DFT results

According to LDA (VWN), SrCaSCl2 (P2/m) (remark: doubtful: it includes the strain energy of another functional's geometry) has a ΔE_mix vs. R-3m Ca2SCl2 and R-3m Sr2SCl2 of 7.521 meV atom⁻¹.